Calculated properties

compound; symmetry; case; functional; result
Na2RuI6; R-3; -; rVV10; frequency of the lowest Γ-point optical mode (negative values denote imaginary frequencies) 32.22 cm^-1
MnHf4; I4/m; in the unit cell of Ta4Mn; PET-OMat-S (machine-learned potential); frequency of the lowest Γ-point optical mode (negative values denote imaginary frequencies) 40.65 cm^-1
W (tungsten); Pm-3n; +0.5% uniaxial strain parallel to [110]; r2SCAN meta-GGA; frequency of the lowest Γ-point optical mode (negative values denote imaginary frequencies) 99.72 cm^-1
Pb3HgSe3Te; R3m; 2 GPa; DFT (PBEsol); frequency of the lowest Γ-point optical mode (negative values denote imaginary frequencies) 23.10 cm^-1
Cd4Zn2SeTe5; P3m1; -; DFT (PBEsol); frequency of the lowest Γ-point optical mode (negative values denote imaginary frequencies) 20.23 cm^-1
CdIn2F4; I4/mmm; +3.6% (001) biaxial strain; DFT-LDA; frequency of the lowest Γ-point optical mode (negative values denote imaginary frequencies) 53.88 cm^-1
SnCd4Se2Te3; R3m; in the unit cell of Pb4SnSe2Te3; PET-OMAD-S (machine-learned potential); frequency of the lowest Γ-point optical mode (negative values denote imaginary frequencies) -35.66 cm^-1
Sr4SSe3; Cmmm; -; DFT (PBEsol); "frequency of the lowest Γ-point optical mode (negative values denote imaginary frequencies) 69.89 cm^-1; mean electronic dielectric constant ε_∞ 5.264; n_avg (long-wavelength limit, mean over directions) 2.294"